Computed values

We ran rMS-RPBEl on Pt on the Ag site in Au$_5$Ag (P$\bar{6}$m2) (on 1 of 4 sublattice sites) (remark: doubtful: it includes the strain energy of another functional's geometry) and found that its substitution energy E$_{sub}$ is 0.24 eV.
When Cd$_3$Hg$_2$ZnSbSe$_5$ (Cm) (two widely spaced dopants) is calculated with HSE (remark: doubtful: it includes the strain energy of another functional's geometry), the pair interaction energy (negative = attractive) is 0.014 eV.
We ran HSE on the (100) surface of ordered Mg$_{0.5}$Zn$_{0.5}$Se (Pmn2$_1$) (8.2 Å slab) and found that its mean distance to the closest neighbouring atom is 2.447 Å, its z$_{max}$ − z$_{min}$ of the slab's atomic positions is 6.584 Å and its smallest interatomic separation is 2.391 Å.
We ran optPBE-vdW on a (110)-cut slab of CoTi$_2$Se$_4$ (with a thickness of about 10 Å) and found that its net magnetic moment μ is 0.12 Bohr magnetons per atom.
We ran r²SCAN on a neutral O interstitial defect in RbAgSiF$_6$ (P312) (supercell of 27 atoms) and found that its net spin magnetization integrated over the cell is 2 μ_B.
We ran PBE0 on a neutral Sn-site vacancy (site 1 of 2) in CsKCdSn (Amm2) (supercell of 32 atoms) (remark: doubtful) and found that its computed largest E$_g$ near the Fermi energy is 0.709 eV and its computed HOMO-LUMO energy gap ΔE$_{HL}$ is 0.709 eV.
We ran HSE on Co$_2$Pt$_4$CuAl (Cm) and found that its computed bandgap is 0.00 eV.
When a neutral Ru antisite on the W site in WRu$_3$Ge$_4$ (R3) (32-atom host supercell, chemical potentials taken from the elemental phases) is calculated with HSE (remark: doubtful: it includes the strain energy of another functional's geometry), the E$_{form}$ is -1.44 eV.
When Ta substituting for Nb in NbMo7 (P4/mmm) (1 in 4) is calculated with mTASK, the density of states within about 0.4 eV of the Fermi energy is 0.459 states/eV per atom.
We ran r²SCAN on a neutral Sb vacancy in BaCaSb (P4/nmm) (24-atom cell, from the pure elements) and found that its E$_{form}$ is 3.90 eV.
When N on the O site (site 3 of 4) in Li$_2$CrO$_4$ (R$\bar{3}$) (on 1 of 24 sublattice sites) is calculated with PBEsol+U, the net spin magnetization integrated over the cell is 0.999 μ_B and the maximum local spin moment is 0.506 μ_B.
When a neutral Y antisite on the Zn site in YIrZn (Cmcm) (36-atom host supercell, chemical potentials taken from the elemental phases) is calculated with GGA-PBEsol, the E$_{form}$ is 0.48 eV.